When the Sc3Hf2Sb3(10-10) surface in P6_3/mcm, no. 193 is calculated with r²SCAN, the surface energy is 1.21 J/m².
When Ag16Zn8HfSi7O32 in P1 is calculated with r2SCANh, the formation energy from the elements is -1.64 eV per atom.
We ran the study of a defect (r2SCAN+rVV10, against HSE06's band edges, with one trapped carrier's self-interaction removed) on Al substituting for Si in SiTeS in P2_1/c, no. 14 and found that its energy of formation of the defect with the Fermi energy at the gap centre, in the growth limit that favours it is 0.44 eV.
When Ta2VSe6 in C2/m is calculated with r2SCAN+rVV10, the calculated band gap is 0.00 eV.
We ran r²SCAN on the (10-1) surface of Hf5NbN6 in C2/m and found that its r²SCAN adsorption energy E_ads of molecularly adsorbed NH3 is -1.11 eV.
We ran r²SCAN on the C40 NbGe2(0001) surface (slab: large) and found that its energy of fluorine adsorption with the regularized-restored SCAN (r²SCAN) functional is -1.592 eV.
We ran r²SCAN on the Zn3Ti2O7(110) surface in Cmc2_1, no. 36 and found that its surface energy is 1.05 J/m².
We ran r2SCAN, against HSE06's band edges on a Zn interstitial in orthorhombic perovskite LaGaO3 and found that its donor level below the CBM is 1.20 eV and its distance of the deepest charge transition level from the closer band edge is 1.20 eV.
When Hg3OCl4 in P2_13, no. 198 is calculated with r²SCAN, the electronic contribution to the dielectric constant from r2SCAN is 3.98.
When the (10-10) surface of Ta3Se4 in P63/m is calculated with the study of adsorption in BEEF-vdW (on RPBE's structures), the BEEF-vdW error estimate for E_ads(O) is 0.21 eV, the BEEF-vdW ensemble standard deviation of the OOH adsorption energy is 0.29 eV and the Bayesian error estimate (BEEF-vdW) for the difference in oxygen and OOH adsorption energies is 0.14 eV.
When the KSrTa2O6(001) surface in P4/mmm, no. 123 is calculated with r2SCAN+rVV10, the surface energy is 1.46 J/m².
We ran r²SCAN on chalcopyrite BeGeP2 and found that its electronic contribution to the dielectric constant from r2SCAN is 9.57.
We ran r2SCAN+rVV10 on CsAsTe2 in P21/c and found that its mass per unit volume is 5.01 g/cc, its decomposition energy (negative if stable) is 32 meV atom⁻¹ and its cohesive energy is 2.76 eV per atom.
When CoRu3 in P6_3/mmc, no. 194 is calculated with r²SCAN, the compression modulus is 289 GPa.
When Sn3WO6 in C2/c is calculated with derived from HSE06, and from the study of self-trapping (r2SCAN+rVV10, with the carrier's self-interaction removed), with any spin-orbit correction, the calculated self-trapped electron level above the VBM (any SOC correction included in the gap) is 1.67 eV.
We ran derived from HSE06, and from the study of self-trapping (r2SCAN, with the carrier's self-interaction removed), with any spin-orbit correction on BaSnS3 in P2_12_12_1, no. 19 and found that its calculated E_g (incl. any SOC shift) − STH level depth is 2.04 eV.
We ran the study of doping limits (r2SCAN, against HSE06's band edges) on Ba3Zr2O7 in I4/mmm, no. 139 and found that its depth of the n-type pinning level below the bottom of the conduction band is -0.41 eV and its lowest Fermi level attainable by p-type doping, referenced to the VBM is 1.01 eV.
We ran r²SCAN on the MgZn2S3(010) surface in Cmc2_1, no. 36 and found that its r²SCAN adsorption energy E_ads of molecularly adsorbed H2 is -0.17 eV.
When SmNi4Si in Cmmm, no. 65 is calculated with r²SCAN, the compression modulus is 164 GPa.
We ran r2SCAN+rVV10 on BaTe2 in I4/mcm, no. 140 and found that its calculated band gap is 0.71 eV.
When Cu16Cd7ZnSi8S32 in Cm (gap: HSE06, wavelength: 589, thickness: 500) is calculated with r²SCAN, the calculated Kane energy parameter of the lowest vertical band-to-band transition is 0.68 eV.
When FeCrTeO6 in P4_2nm, no. 102 is calculated with r2SCAN+U, the calculated band gap is 1.67 eV.
When Al substituting for C in CdC2O2N2H6I2 in P-1, no. 2 is calculated with the study of a defect in HSE06 (with r2SCAN+rVV10's lattice and size correction), the depth of the defect donor level from the conduction band edge (HSE06 hybrid functional) is 1.65 eV, the HSE06 acceptor ionisation energy of the defect, measured from the top of the valence band is 3.02 eV and the HSE06 depth of the defect's deepest level from the nearer band edge is 1.65 eV.
When La4AuCl3 in I4/mmm, no. 139 is calculated with r2SCAN+rVV10, the formation energy from the elements is -1.70 eV per atom.